| Crystal | Space group | Functional | Mass per unit volume [g/cc] | Energy relative to competing phases [meV atom⁻¹] | N(EF) [per eV per atom] |
|---|---|---|---|---|---|
| PrNiGe | Pnma, no. 62 | r²SCAN | 7.77 | 56 | 0.90 |